Calculated properties

## Ir(cyclo[CCH2CH2CHCHCH2CH2CH])(MeCp) adsorbed on Ir(111)
rev-vdW-DF2 results
shortest bond from adsorbate Ir to surface Ir: 2.54 Å
d_min(C–Ir), adsorbate C to surface Ir: 2.03 Å
maximum C-C bond length within the adsorbate: 1.55 Å
longest Ir-C bond length in the adsorbate: 2.23 Å